{"compound": "SnCdCu2S3Se", "space_group": "Cm, no. 8", "system": "Sb(Sn) center, site fraction 1/4", "method": "HSE06 hybrid DFT", "calculated largest gap near EF [eV]": 0.410, "calculated occupied-unoccupied gap [eV]": 0.000}